First-principles data

Within HISS+SOC, a (100)-oriented surface of AgAlO2 [Pna21] (5.3 Å thick film) is found to have a theoretical Eg^dir of 4.185 eV.
The (010) surface of NaAgN2O4 [Fdd2] (8.3 Å film) was studied in DFT-HSE06, where its theoretical energy gap equals 4.16 eV.
Within PET-OMat-S (machine-learned potential), CuHg2AlTe4 [Pmn21] is found to have a formation energy from the elements of -0.25 eV atom⁻¹.
Within DFT-HSE06, a neutral vacancy on the Y sublattice (VY) (next to 3 As, 1 Ge and 2 S) in Y8GeAs4S3 [R-3m] (pure-element reservoirs, 32-atom supercell) (remark: doubtful: it includes the strain energy of another functional's geometry) is found to have a defect formation energy of 4.41 eV.